First-principles data

r2SCAN run on RuAgLaO4 in Pmc21, #26 (remark: the magnetic order is undecided) finished: maximum atomic magnetic moment μ_max = 1.08 Bohr magnetons, volume magnetization μ0M = 0.23 T, unsigned degree of spin polarisation at EF = 100 %, energy advantage of parallel spin alignment over the best alternative arrangement = 3 meV per magnetic atom
r2SCAN run on La2YTi2N6 in I4/mmm (remark: the magnetic order is undecided) finished: maximum atomic magnetic moment μ_max = 0.12 Bohr magnetons, volume magnetization μ0M = 0.04 T, unsigned degree of spin polarisation at EF = 32 %, energy advantage of parallel spin alignment over the best alternative arrangement = 0.0 meV per magnetic atom
r²SCAN+U run on VCu3O5 in P4/nmm, #129 finished: maximum atomic magnetic moment μ_max = 0.44 Bohr magnetons, volume magnetization μ0M = 0.02 T, unsigned degree of spin polarisation at EF = 73 %, energy advantage of parallel spin alignment over the best alternative arrangement = -47 meV per magnetic atom
r²SCAN+U run on Fe3Zn23BiO30 in Cm, #8 finished: maximum atomic magnetic moment μ_max = 3.77 Bohr magnetons, volume magnetization μ0M = 0.00 T, energy advantage of parallel spin alignment over the best alternative arrangement = -232 meV per magnetic atom
r²SCAN+U run on MoCrCoO4 in Imma, #74 finished: maximum atomic magnetic moment μ_max = 2.49 Bohr magnetons, volume magnetization μ0M = 0.00 T, energy advantage of parallel spin alignment over the best alternative arrangement = -118 meV per magnetic atom
r²SCAN+U run on Fe4SrO7 in C2/c, #15 finished: maximum atomic magnetic moment μ_max = 3.69 Bohr magnetons, volume magnetization μ0M = 0.00 T, energy advantage of parallel spin alignment over the best alternative arrangement = -279 meV per magnetic atom
r²SCAN+U run on Cr3NaO8 in P21/c, #14 finished: maximum atomic magnetic moment μ_max = 2.36 Bohr magnetons, volume magnetization μ0M = 0.00 T, energy advantage of parallel spin alignment over the best alternative arrangement = -9.8 meV per magnetic atom
HSE06 run on Cu5O4F in P-1, #2 finished: maximum atomic magnetic moment μ_max = 0.72 Bohr magnetons, volume magnetization μ0M = 0.00 T, energy advantage of parallel spin alignment over the best alternative arrangement = -15 meV per magnetic atom
r²SCAN+rVV10 run on Ga2Zn2MnP4 in Cm, #8 finished: maximum atomic magnetic moment μ_max = 3.57 Bohr magnetons, volume magnetization μ0M = 0.12 T, unsigned degree of spin polarisation at EF = 38 %, energy advantage of parallel spin alignment over the best alternative arrangement = -31 meV per magnetic atom
HSE06 run on TcTe2O6 in I4cm, #108 finished: maximum atomic magnetic moment μ_max = 1.47 Bohr magnetons, volume magnetization μ0M = 0.00 T, energy advantage of parallel spin alignment over the best alternative arrangement = -323 meV per magnetic atom
r2SCAN run on CrS in C2/c finished: maximum atomic magnetic moment μ_max = 3.31 Bohr magnetons, volume magnetization μ0M = 0.00 T, energy advantage of parallel spin alignment over the best alternative arrangement = -104 meV per magnetic atom [lab value: ordered moment 3.4 μB (for Cr, 77 K)]
r²SCAN+U run on CoO2 in Pa-3 (remark: the magnetic order is undecided) finished: maximum atomic magnetic moment μ_max = 2.58 Bohr magnetons, volume magnetization μ0M = 0.00 T
r2SCAN run on PtCr6 in C2/m, #12 finished: maximum atomic magnetic moment μ_max = 2.85 Bohr magnetons, volume magnetization μ0M = 0.00 T, unsigned degree of spin polarisation at EF = 0.00 %
r²SCAN+U run on Fe4Mo2O9 in P-1 finished: maximum atomic magnetic moment μ_max = 3.90 Bohr magnetons, volume magnetization μ0M = 0.29 T, energy advantage of parallel spin alignment over the best alternative arrangement = -251 meV per magnetic atom
r2SCAN run on Cu2Mn3Y in P6/mmm, #191 (remark: the magnetic order is undecided) finished: maximum atomic magnetic moment μ_max = 3.80 Bohr magnetons, volume magnetization μ0M = 0.42 T, unsigned degree of spin polarisation at EF = 5 %, energy advantage of parallel spin alignment over the best alternative arrangement = -138 meV per magnetic atom
r2SCAN run on PdOs2O6 in Immm finished: maximum atomic magnetic moment μ_max = 0.59 Bohr magnetons, volume magnetization μ0M = 0.00 T, energy advantage of parallel spin alignment over the best alternative arrangement = -23 meV per magnetic atom
r2SCAN run on Y2Sr2CP2 in P4/nmm, #129 (remark: the magnetic order is undecided) finished: maximum atomic magnetic moment μ_max = 0.03 Bohr magnetons, unsigned degree of spin polarisation at EF = 32 %
r²SCAN+U run on RuFeO4 in I41md, #109 finished: maximum atomic magnetic moment μ_max = 3.89 Bohr magnetons, volume magnetization μ0M = 0.00 T
r2SCAN run on CoFeSc in Imma, #74 finished: maximum atomic magnetic moment μ_max = 2.65 Bohr magnetons, volume magnetization μ0M = 0.84 T, unsigned degree of spin polarisation at EF = 32 %, energy advantage of parallel spin alignment over the best alternative arrangement = 165 meV per magnetic atom
r2SCAN run on Sn2RhCr in P-4n2, #118 finished: maximum atomic magnetic moment μ_max = 3.71 Bohr magnetons, volume magnetization μ0M = 0.00 T, unsigned degree of spin polarisation at EF = 0.00 %, energy advantage of parallel spin alignment over the best alternative arrangement = -134 meV per magnetic atom
r2SCAN run on Ni6Y3N in Immm, #71 (remark: the magnetic order is undecided) finished: maximum atomic magnetic moment μ_max = 0.24 Bohr magnetons, volume magnetization μ0M = 0.07 T, unsigned degree of spin polarisation at EF = 19 %, energy advantage of parallel spin alignment over the best alternative arrangement = 0.0 meV per magnetic atom
r²SCAN+U run on ZnCoMn2O4 in I-42m (remark: the magnetic order is undecided) finished: maximum atomic magnetic moment μ_max = 4.01 Bohr magnetons, volume magnetization μ0M = 0.35 T, energy advantage of parallel spin alignment over the best alternative arrangement = -123 meV per magnetic atom
r²SCAN+rVV10 run on Nb4CoSiTe4 in Ibam, #72 finished: maximum atomic magnetic moment μ_max = 1.76 Bohr magnetons, volume magnetization μ0M = 0.00 T, unsigned degree of spin polarisation at EF = 0.00 %, energy advantage of parallel spin alignment over the best alternative arrangement = -15 meV per magnetic atom
r²SCAN+U run on NiScRhO5 in Cc finished: maximum atomic magnetic moment μ_max = 1.53 Bohr magnetons, volume magnetization μ0M = 0.00 T
r²SCAN+rVV10 run on Al2WTe4 in P422 finished: maximum atomic magnetic moment μ_max = 0.67 Bohr magnetons, volume magnetization μ0M = 0.00 T, energy advantage of parallel spin alignment over the best alternative arrangement = -43.1 meV per magnetic atom
r²SCAN+U run on FeAgRbF6 in Pnma, #62 finished: maximum atomic magnetic moment μ_max = 3.99 Bohr magnetons, volume magnetization μ0M = 0.00 T, energy advantage of parallel spin alignment over the best alternative arrangement = -118 meV per magnetic atom
r2SCAN run on CrGe3 in Cmmm, #65 finished: maximum atomic magnetic moment μ_max = 3.34 Bohr magnetons, volume magnetization μ0M = 0.02 T, unsigned degree of spin polarisation at EF = 30 %
r2SCAN run on IrBi4O9 in R-3c, #167 (remark: the magnetic order is undecided) finished: maximum atomic magnetic moment μ_max = 1.05 Bohr magnetons, volume magnetization μ0M = 0.00 T
r2SCAN run on Mn2Ni3Ga in C2/m finished: maximum atomic magnetic moment μ_max = 3.73 Bohr magnetons, volume magnetization μ0M = 1.52 T, unsigned degree of spin polarisation at EF = 19 %, energy advantage of parallel spin alignment over the best alternative arrangement = 34 meV per magnetic atom
HSE06 run on OsYO4 in P21/c, #14 finished: maximum atomic magnetic moment μ_max = 1.27 Bohr magnetons, volume magnetization μ0M = 0.00 T, energy advantage of parallel spin alignment over the best alternative arrangement = -184 meV per magnetic atom
r2SCAN run on InNi3Co2 in P4mm, #99 finished: maximum atomic magnetic moment μ_max = 2.06 Bohr magnetons, volume magnetization μ0M = 0.75 T, unsigned degree of spin polarisation at EF = 64 %, energy advantage of parallel spin alignment over the best alternative arrangement = 6 meV per magnetic atom
r2SCAN run on SnZnAu3Fe3Mo in P4mm, #99 (remark: the magnetic order is undecided) finished: maximum atomic magnetic moment μ_max = 3.12 Bohr magnetons, volume magnetization μ0M = 0.66 T, unsigned degree of spin polarisation at EF = 25 %, energy advantage of parallel spin alignment over the best alternative arrangement = 0.0 meV per magnetic atom